Relaxed structures from a DFT study of MoO2Cl2 adsorbed on bare monoclinic ZrO2(001)

They can include metastable forms and reference structures, such as a clean host or a free molecule. Learned potentials proposed many of the starting structures, and made any amorphous part.

A slab (Cl2MoO66Zr32), relaxed in r2SCAN+rVV10 with the first 24 atoms held:
101
Lattice="10.2553 0 0 0 10.4642 0 0 0 31" pbc="T T F"
O 4.068 3.734 5
O 9.196 3.734 5
O 4.068 8.966 5
O 9.196 8.966 5
O 1.314 1.067 5.239
O 6.441 1.067 5.239
O 1.314 6.299 5.239
O 6.441 6.299 5.239
Zr 2.827 5.001 5.897
Zr 7.954 5.001 5.897
Zr 2.827 10.233 5.897
Zr 7.954 10.233 5.897
Zr 0.121 2.426 6.085
Zr 5.249 2.426 6.085
Zr 0.121 7.658 6.085
Zr 5.249 7.658 6.085
O 1.55 3.726 6.686
O 6.678 3.726 6.686
O 1.55 8.959 6.686
O 6.678 8.959 6.686
O 3.697 1.302 6.989
O 8.825 1.302 6.989
O 3.697 6.534 6.989
O 8.825 6.534 6.989
O 3.957 3.986 7.607
O 9.075 3.984 7.609
O 3.962 9.222 7.591
O 9.071 9.223 7.627
O 0.944 6.808 7.949
O 6.081 6.792 7.934
O 0.923 1.586 7.985
O 6.059 1.566 7.982
Zr 2.497 2.834 8.505
Zr 7.609 2.838 8.505
Zr 2.495 8.077 8.492
Zr 7.625 8.051 8.513
Zr 4.803 0.218 8.826
Zr 9.937 0.236 8.828
Zr 4.835 5.464 8.787
Zr 9.945 5.468 8.791
O 1.223 4.16 9.343
O 1.233 9.432 9.322
O 6.343 4.16 9.364
O 6.326 9.354 9.4
O 3.253 1.306 9.749
O 3.313 6.556 9.706
O 8.439 6.562 9.706
O 8.363 1.324 9.751
O 3.596 3.859 10.243
O 8.709 3.899 10.243
O 3.637 9.135 10.168
O 8.748 9.132 10.265
O 0.587 6.295 10.583
O 5.752 6.338 10.569
O 0.472 1.022 10.695
O 5.612 1.026 10.69
Zr 2.09 5.006 11.139
Zr 7.184 4.984 11.185
Zr 2.103 10.24 11.171
Zr 7.205 10.23 11.169
Zr 4.449 7.656 11.409
Zr 4.299 2.342 11.541
Zr 9.45 2.391 11.489
Zr 9.661 7.666 11.469
O 1.01 8.781 11.946
O 0.708 3.783 12.04
O 5.838 3.689 12.052
O 5.907 9.072 12.227
O 3.049 6.454 12.296
O 8.193 6.462 12.331
O 7.955 1.231 12.392
O 2.725 1.323 12.398
O 3.4 9.015 12.767
O 3.171 3.896 12.932
O 8.272 3.898 12.955
O 8.502 9.102 13.033
O 5.544 6.676 13.165
O 10.252 1.68 13.337
O 0.371 6.745 13.284
O 5.181 1.435 13.43
Zr 1.585 2.847 13.783
Zr 6.679 2.787 13.889
Zr 4.256 5.369 13.947
Zr 7.14 7.724 13.859
Zr 1.927 7.943 13.93
Zr 9.41 5.337 13.985
Zr 4.698 10.02 13.994
Zr 9.067 0.33 14.184
O 0.848 9.784 14.261
O 5.578 4.125 14.823
O 0.564 4.176 14.788
O 3.143 6.618 14.892
O 6.169 9.121 14.902
O 7.729 1.527 15
O 8.13 6.438 14.989
O 3.132 9.621 15.239
O 2.163 1.648 15.415
Mo 1.53 0.048 15.918
O 10.054 0.446 16.1
Cl 0.833 7.905 16.301
Cl 2.131 10.367 18.092

A slab (Cl2MoO66Zr32), relaxed in r2SCAN+rVV10 with the first 24 atoms held:
101
Lattice="10.2553 0 0 0 10.4642 0 0 0 31" pbc="T T F"
O 4.068 3.734 5
O 9.196 3.734 5
O 4.068 8.966 5
O 9.196 8.966 5
O 1.314 1.067 5.239
O 6.441 1.067 5.239
O 1.314 6.299 5.239
O 6.441 6.299 5.239
Zr 2.827 5.001 5.897
Zr 7.954 5.001 5.897
Zr 2.827 10.233 5.897
Zr 7.954 10.233 5.897
Zr 0.121 2.426 6.085
Zr 5.249 2.426 6.085
Zr 0.121 7.658 6.085
Zr 5.249 7.658 6.085
O 1.55 3.726 6.686
O 6.678 3.726 6.686
O 1.55 8.959 6.686
O 6.678 8.959 6.686
O 3.697 1.302 6.989
O 8.825 1.302 6.989
O 3.697 6.534 6.989
O 8.825 6.534 6.989
O 3.949 3.997 7.614
O 9.074 3.986 7.622
O 3.955 9.215 7.612
O 9.091 9.225 7.591
O 0.926 1.592 7.979
O 6.062 1.579 7.963
O 0.931 6.814 7.966
O 6.06 6.807 7.97
Zr 2.483 2.848 8.503
Zr 7.61 2.841 8.517
Zr 2.495 8.067 8.509
Zr 7.632 8.063 8.485
Zr 4.815 0.23 8.803
Zr 9.94 0.231 8.812
Zr 4.796 5.481 8.818
Zr 9.951 5.458 8.81
O 6.353 9.396 9.327
O 1.269 9.452 9.32
O 1.222 4.166 9.362
O 6.335 4.179 9.356
O 3.268 1.335 9.737
O 8.39 1.319 9.738
O 8.406 6.547 9.728
O 3.269 6.567 9.733
O 3.595 3.915 10.242
O 8.768 9.122 10.169
O 8.707 3.874 10.274
O 3.655 9.149 10.265
O 5.66 1.054 10.618
O 0.55 6.273 10.616
O 0.5 1.028 10.693
O 5.658 6.301 10.663
Zr 7.234 10.227 11.125
Zr 2.076 5.012 11.189
Zr 7.189 4.994 11.17
Zr 2.099 10.237 11.169
Zr 4.369 2.384 11.436
Zr 9.541 7.625 11.432
Zr 9.477 2.358 11.535
Zr 4.477 7.693 11.527
O 0.911 8.823 11.932
O 0.724 3.727 12.044
O 5.881 3.703 12.039
O 6.056 8.893 12.062
O 8.02 1.173 12.4
O 2.861 1.31 12.385
O 2.966 6.542 12.371
O 8.049 6.486 12.36
O 8.499 9.064 12.803
O 8.24 3.879 13.02
O 3.121 4 12.977
O 3.24 9.234 13.024
O 5.255 1.542 13.198
O 0.227 6.732 13.257
O 0.076 1.577 13.4
O 5.362 6.832 13.395
Zr 1.726 7.99 13.819
Zr 1.542 2.868 13.895
Zr 6.607 2.861 13.897
Zr 7.016 7.963 13.905
Zr 9.247 5.386 14.032
Zr 9.225 0.008 14.094
Zr 4.053 5.514 14.073
Zr 3.929 0.421 14.152
O 0.581 9.413 14.637
O 5.575 9.472 14.72
O 0.409 4.197 14.833
O 5.49 4.189 14.766
O 7.692 1.339 15.005
O 2.614 1.585 15.006
O 7.958 6.531 14.964
O 2.8 6.716 14.994
O 7.932 9.339 15.342
O 5.25 1.189 15.818
Mo 6.578 0.051 16.058
Cl 5.682 9.018 17.593
Cl 7.737 0.86 17.89

A slab (Cl2MoO66Zr32), relaxed in r2SCAN+rVV10 with the first 24 atoms held:
101
Lattice="10.2553 0 0 0 10.4642 0 0 0 31" pbc="T T F"
O 4.068 3.734 5
O 9.196 3.734 5
O 4.068 8.966 5
O 9.196 8.966 5
O 1.314 1.067 5.239
O 6.441 1.067 5.239
O 1.314 6.299 5.239
O 6.441 6.299 5.239
Zr 2.827 5.001 5.897
Zr 7.954 5.001 5.897
Zr 2.827 10.233 5.897
Zr 7.954 10.233 5.897
Zr 0.121 2.426 6.085
Zr 5.249 2.426 6.085
Zr 0.121 7.658 6.085
Zr 5.249 7.658 6.085
O 1.55 3.726 6.686
O 6.678 3.726 6.686
O 1.55 8.959 6.686
O 6.678 8.959 6.686
O 3.697 1.302 6.989
O 8.825 1.302 6.989
O 3.697 6.534 6.989
O 8.825 6.534 6.989
O 3.949 3.987 7.615
O 9.079 3.994 7.611
O 3.955 9.217 7.598
O 9.089 9.219 7.608
O 0.926 1.588 7.981
O 6.056 1.583 7.978
O 0.932 6.815 7.961
O 6.065 6.803 7.958
Zr 2.483 2.848 8.514
Zr 7.616 2.84 8.498
Zr 7.641 8.044 8.496
Zr 2.492 8.072 8.503
Zr 4.815 0.22 8.806
Zr 9.94 0.229 8.819
Zr 4.819 5.464 8.806
Zr 9.931 5.479 8.808
O 1.24 9.427 9.347
O 6.381 9.41 9.312
O 1.216 4.186 9.361
O 6.34 4.155 9.356
O 3.255 1.31 9.74
O 8.368 1.319 9.743
O 3.276 6.545 9.727
O 8.402 6.539 9.705
O 8.704 3.879 10.24
O 3.644 9.133 10.192
O 8.798 9.129 10.236
O 3.579 3.866 10.253
O 0.577 6.335 10.616
O 5.677 6.264 10.621
O 0.479 1.045 10.668
O 5.597 0.979 10.687
Zr 2.09 5.031 11.147
Zr 7.22 10.196 11.131
Zr 7.176 4.968 11.175
Zr 2.131 10.295 11.152
Zr 4.313 2.324 11.524
Zr 9.419 2.36 11.484
Zr 4.459 7.683 11.454
Zr 9.679 7.715 11.52
O 5.831 3.659 12.037
O 0.663 3.784 12.037
O 6.125 8.774 11.973
O 1.02 8.907 12.057
O 8.192 6.462 12.309
O 7.934 1.216 12.388
O 2.673 1.4 12.365
O 2.975 6.538 12.355
O 3.12 3.957 12.936
O 3.532 9.139 12.894
O 8.221 3.895 12.962
O 8.502 9.114 12.985
O 0.018 1.556 13.323
O 5.448 6.668 13.256
O 0.341 6.808 13.336
O 5.137 1.436 13.369
Zr 1.53 2.859 13.733
Zr 7.085 7.746 13.762
Zr 6.579 2.816 13.906
Zr 1.992 8.009 13.86
Zr 4.128 5.408 14.025
Zr 9.366 5.36 13.952
Zr 8.954 0.339 14.177
Zr 4.575 10.28 14.474
O 0.494 9.37 14.727
O 0.499 4.157 14.771
O 5.473 4.165 14.828
O 6.157 9.211 14.759
O 8.112 6.49 14.95
O 7.682 1.57 14.977
O 2.913 6.603 14.978
O 2.125 1.525 15.298
O 2.82 9.411 15.339
Mo 1.375 0.065 15.976
O 9.972 0.664 16.097
Cl 4.859 1.069 16.525
Cl 1.737 10.089 18.141
